First-principles data

Task: estimate the rev-vdW-DF2 result for CH3O adsorbed on Ru(10-15) precovered with 1.2 chd per nm² (1.69 nm² cell, chd: 1,3-cyclohexadiene).
Answer: Bader charge on the adsorbate (net) -0.49 e, adsorbate-induced work function change -0.10 eV and upper end of the adsorbate's harmonic vibrational spectrum 2984 cm-1